1. wurtzite ZnO in P63mc, F on O's site next to N on O's site, charge +1, spin 1/2, about Cs symmetry, nucleus: Zn with 3 O at 1.95 to 1.97 Å and 1 N at 2.03 Å, 2.03 Å from the atom with the most spin, mean of 2 alike: HSE06 (remark: the isotropic part lacks core polarization) ⁶⁷Zn Fermi contact parameter a -0.72 MHz, axial hyperfine parameter b(⁶⁷Zn) (where A∥ = a + 2b) 8.19 MHz
2. ZnGaInO₄ in P2/m, no. 10, substitutional N on the O site, Ga and Zn ordered in rows, charge +1, spin 1, on the O site with 2 Ga and 2 Zn at a mean 1.99 Å, about Cs symmetry, nucleus: Zn with 3 O at 1.95 to 1.97 Å and 1 N at 2.04 Å, 2.04 Å from the atom with the most spin, mean of 2 alike: DD-PBE0 on HSE06 geometries (remark: this charge is never the stable one; the isotropic part lacks core polarization) ⁶⁷Zn Fermi contact parameter a -17.5 MHz, axial hyperfine parameter b(⁶⁷Zn) (where A∥ = a + 2b) 4.02 MHz